First-principles data

the Pd<sub>2</sub>Ge/SiGe(001) interface was studied in DFT (r2SCAN), where its interface energy equals 0.79 J/m². 1L-PtTe<sub>2</sub> in contact with As(01-12) was studied in r2SCAN+rVV10, where its unrelaxed work of separation equals 0.391 J/m², its spacing equals 3.28 Å, its work function of the contact equals 4.560 eV and its change of vacuum level on adding the sheet equals -0.113 eV. orthorhombic CrB(111) on a cubic GaP(110) substrate was studied in r2SCAN+rVV10 with HSE06 band edges (remark: this method failed a lab check: a barrier's change between two metals on one substrate), where its electron barrier equals 0.88 eV and its hole barrier equals 1.34 eV. orthorhombic Nb<sub>5</sub>B<sub>6</sub>(010) deposited on cubic SrSe(100) was studied in r2SCAN+rVV10, where its shortest distance across equals 2.69 Å and its interface dipole equals 1.60 eV. the PtSb/ZnO(0001) interface was studied in r2SCAN with HSE06 band edges (remark: this method failed its lab check), where its electron barrier equals -0.32 eV and its hole barrier equals 2.82 eV. Within HSE06+SOC, the Al<sub>x</sub>Ga<sub>1−x</sub>N (x = 0.0625)/Al<sub>x</sub>Ga<sub>1−x</sub>N (x = 0.3125) heterojunction grown on GaN(0001) (remark: this method failed a lab check: barrier for holes) is found to have a hole barrier from the first layer into the second of 0.178 eV. Within r2SCAN+rVV10 with HSE06 band edges, a film of orthorhombic SnS(100) on cubic InSb(111)A is found to have a valence offset (film less substrate) of -0.82 eV. Within r2SCAN+rVV10, trigonal SrMg<sub>2</sub>N<sub>2</sub>(0001) deposited on trigonal SrZn<sub>2</sub>P<sub>2</sub>(0001) is found to have a work of separation of 0.94 J/m², a shortest distance across of 2.00 Å and an interface dipole of -1.71 eV. Within r2SCAN+rVV10, cubic VN(100) deposited on cubic MgSe<sub>2</sub>(100) (remark: this method failed a lab check: work of separation) is found to have a work of separation of 0.73 J/m². Within r2SCAN+rVV10 with HSE06 band edges, P4/mmm FePt(001) on Fm-3m BaO(100) (remark: this method failed a lab check: a barrier's change between two metals on one substrate) is found to have an electron barrier of 0.16 eV and a hole barrier of 3.07 eV. Within r2SCAN with HSE06 band edges, TiGe2 on InGaAs2(110) (remark: this method failed a lab check: a barrier's change between two contacts on one III–V crystal; this method failed a lab check: a barrier's change between two nitrides or other such compounds on Si or Ge) is found to have an electron barrier of 0.00 eV and a hole barrier of 0.51 eV. Within HSE06+SOC, the Si<sub>1−x</sub>Ge<sub>x</sub> (x = 0.40625)/Si<sub>1−x</sub>Sn<sub>x</sub> (x = 0.0625) heterojunction grown on Si<sub>0.71875</sub>Ge<sub>0.28125</sub>(001) is found to have an electron barrier from the first layer into the second of -0.179 eV, a hole barrier from the first layer into the second of 0.175 eV, a theoretical first layer's gap of 0.967 eV and a theoretical second layer's gap of 0.963 eV. Ba0.5Pb0.5HfO3/CaZrO3 on Sr0.5Ca0.5ZrO3(001) was studied in a dielectric-dependent hybrid+SOC, where its hole barrier from the first layer into the second equals 0.831 eV, its theoretical first layer's gap equals 4.020 eV and its theoretical second layer's gap equals 6.080 eV. Ga in place of Si at the interface of CoSi2(111) on Si(111), type B (1.95×10¹⁴ per cm²) was studied in hybrid DFT (HSE06) (remark: an idealized interface; the same calculation in r2SCAN failed its lab check), where its electron barrier equals 0.78 eV and its hole barrier equals 0.38 eV. Within r2SCAN+rVV10, the interface between W(110) and Sn-terminated CaSnO<sub>3</sub>(010) (orthorhombic perovskite structure) (remark: the interface didn't stay intact) is found to have a spacing of 1.21 Å. Within r2SCAN with HSE06's opening, amorphous SiO<sub>2</sub>/largely crystalline HfO<sub>2</sub> with an oxide layer whose cations are 75% Sr and 25% Li (remark: a learned potential made the glass) is found to have a theoretical slab gap of 4.867 eV. Within r2SCAN+rVV10 with HSE06 band edges, a film of tetragonal CuInTe<sub>2</sub>(110) on tetragonal CuBSe<sub>2</sub>(110) is found to have a valence offset (film less substrate) of 0.79 eV and a conduction offset (film less substrate) of -0.72 eV. Within a dielectric-dependent hybrid+SOC, the AgNbO<sub>3</sub>/Ba<sub>0.5</sub>Ca<sub>0.5</sub>Hf<sub>0.75</sub>Ge<sub>0.25</sub>O<sub>3</sub> heterojunction grown on Ba<sub>0.5</sub>Ca<sub>0.5</sub>Hf<sub>0.75</sub>Ge<sub>0.25</sub>O<sub>3</sub>(001) (remark: this method failed a lab check: barrier for electrons) is found to have an electron barrier from the first layer into the second of 2.884 eV. Within r2SCAN+rVV10, cubic TlCl(110) deposited on orthorhombic Mg<sub>2</sub>PN<sub>3</sub>(100) is found to have a work of separation of 0.78 J/m², a shortest distance across of 2.51 Å and an interface dipole of 0.69 eV. KTaO3/Ba0.5Sr0.5Hf0.5Sn0.5O3 on SrHfO3(001) was studied in a dielectric-dependent hybrid+SOC (remark: this method failed a lab check: barrier for electrons), where its electron barrier from the first layer into the second equals 2.597 eV. Within r2SCAN+rVV10 with HSE06 band edges, hexagonal Cd(0001) on a triclinic In<sub>4</sub>Sn<sub>3</sub>O<sub>12</sub>(001) substrate (remark: this method failed a lab check: a barrier's change between two metals on one substrate) is found to have an electron barrier of -0.49 eV and a hole barrier of 3.27 eV. Ni2B on GaN(000-1) was studied in DFT (r2SCAN), where its interface energy equals 2.00 J/m². Within r2SCAN+rVV10, cubic Si(110) deposited on cubic La<sub>2</sub>O<sub>3</sub>(110) is found to have a work of separation of 1.95 J/m², a shortest distance across of 1.69 Å and an interface dipole of 3.57 eV. the interface between Ti(0001) and Sn-terminated SrSnO<sub>3</sub>(010) (orthorhombic perovskite structure) was studied in r2SCAN+rVV10 (remark: the interface didn't stay intact), where its spacing equals -0.26 Å.